DFT results

compound; system; method; remark; quadrupole coupling C_Q of ⁶⁷Zn [MHz]
amorphous InGaZnO4 of low density (4.75 g/cm³); Zn atom (bonded to 4 O at 1.90 to 2.00 Å), defect-free, quenched sample 3; HSE06 on r2SCAN geometries; "such values missed their lab check; a learned potential made the glass"; 27.0